First-principles data

| Formula | Symmetry | System | Functional | Remark | Result |
|---|---|---|---|---|---|
| tetragonal ordered Cd₀.₂₅Zn₀.₇₅O | P4̄m2 | - | MACE-MPA-0 (machine-learned potential) | - | bulk elastic modulus 115 GPa |
| monoclinic LaY₃Ge₂Mo₂O₁₆ | C2 | -1.5% (010) biaxial strain | r²SCAN | - | strain energy Es 5.708 meV/atom; average in-plane stress (σxx + σyy)/2 (tensile > 0) -4.762 GPa |
| cubic BaSrCrNbO₆ | F4̄3m | AFM, alternating (001) planes | r²SCAN | - | mean atomic volume 12.7 A^3/atom |
| Fe2AgS4 | Fd-3m | - | r²SCAN | not the ground state | formation energy per atom -0.32 eV per atom |
| BaMgAg2As2O8 | P-3 | - | HSE | - | theoretical bandgap energy 3.54 eV |
| rhombohedral Ti₂Se₃ | R3̄m | +2% axial strain along [112̄0] at fixed cross-section | rVV10 | - | average DOS within approximately ±0.2 eV of the Fermi level 1.055 states/eV per atom; strain energy Es 2.329 meV/atom; σ_uniaxial (tensile > 0) 1.939 GPa |
| rhombohedral KLiTlAs | R3m | - | PET-OMAD-S (machine-learned potential) | without LO-TO splitting | ω_max(Γ) 380 cm^-1 |
| C6H14F2N2O10Sn2 | P-1 | at 2 GPa | TASK | doubtful | conduction-band effective mass 3.20 m₀ |
| trigonal Mg₂NbO₃ | P3̄m1 | - | GGA-PBEsol | - | mean atomic volume 9.6 A^3/atom |
| hexagonal MgZnGa | P6₃/mmc | - | HSEsol | - | average DOS within approximately ±0.2 eV of the Fermi level 0.247 states/eV per atom |
| PbHfS3 | R3c | -0.8% biaxial strain in the (0001) plane | HSE | - | theoretical bandgap energy 1.85 eV |
| W5VN6 | P3m1 | - | GGA-PBEsol | - | formation energy per atom -0.34 eV per atom |
| Nd2AlNO3 | I4mm | - | BEEF-vdW | - | net spin moment 0.86 μB per atom |
| tetragonal Zr₆TiV₃Ag₂ | I4mm | - | GGA-PBEsol | doubtful | average DOS within approximately ±0.4 eV of the Fermi level 1.249 states/eV per atom; degree of spin polarisation around EF -2.43 %; largest atomic spin magnetic moment 1.283 μB |
| Ti4Mo3 | Cm | -2% biaxial strain in the (010) plane | PET-MAD-S 1.6 (machine-learned potential) | - | mean atomic volume 16.1 A^3/atom |
| orthorhombic C₂Cl₄N₃P | Cmcm | biaxially strained by +1.5% in the (010) plane, cell otherwise fixed | HISS | - | theoretical Eg^dir 5.516 eV |
| tetragonal CePtSi | I4₁md | at p = 3 GPa | r²SCAN | - | optical reflectivity at a wavelength of 589 nm 55.53 %; real refractive index (589 nm) 2.481; k at 589 nm 3.194; real refractive index (193 nm) 1.583; k at 193 nm 2.037 |
| orthorhombic V₆MnCo | Amm2 | - | MACE-MPA-0 (machine-learned potential) | - | polycrystalline transverse sound velocity 2.960 km/s; Debye temperature ΘD from the average sound velocity 426.1 K |
| orthorhombic TaW₂B₄ | Immm | - | LDA | - | average DOS within approximately ±0.2 eV of the Fermi level 0.298 states/eV per atom |
| tetragonal FePb₄ | P4/mcc | - | GGA-PBEsol | - | mass per unit volume 11.27 g/cm3; average nearest-neighbor distance 2.837 Å; length of lattice vector a 6.770 Å; c 5.687 Å; ⟨dNN⟩ (Pb site, 2-fold coordination) 2.837 Å |
| FeBi2O6 | Pnnm | at 20 GPa | SCAN+rVV10 | - | net spin moment 0.10 μB per atom |
| rhombohedral NpO₂F₂ (neptunyl fluoride) | R3̄m | - | BEEF-vdW | - | net spin moment 0.20 μB per atom |
| tetragonal Pt₂Ag₃ | I4/mmm | - | mBEEF | - | theoretical bandgap energy 0.00 eV |
| tetragonal Y₂As | P4/nmm | - | PET-MAD-S 1.6 (machine-learned potential) | - | bulk elastic modulus 64 GPa |
| monoclinic HfPt₃Si₄ | Pm | fixed HfNi₃Si₄ cell | r²SCAN | - | average DOS within approximately ±0.2 eV of the Fermi level 0.254 states/eV per atom |
| tetragonal Na₂MgTiS₄ | I4̄2m | - | HSE | - | conduction-band effective mass 1.37 m₀ |
| Y4AsSb2Se | Imma | Imma order with 46% unlike pairs | HSE | - | theoretical bandgap energy 0.00 eV |
| rhombohedral In₃Al₂N₂Sb₃ | R3m | - | GGA-PBEsol | - | mean atomic volume 24.0 A^3/atom |
| orthorhombic ordered HfBr₂.₅Cl₀.₅ | Amm2 | - | rVV10 | - | formation energy per atom -1.61 eV per atom |
| monoclinic FrAuCu₂S₂ | C2/m | - | HSE | - | theoretical bandgap energy 2.37 eV |
| rhombohedral LaKSeTe | R3m | fixed LaTlSeTe cell | HSE | - | average nearest-neighbor distance 3.179 Å; ⟨dNN⟩ (K site, 6-fold coordination) 3.460 Å |
| Mg2Zn5S7 | R3m | - | HSE | - | theoretical bandgap energy 3.44 eV |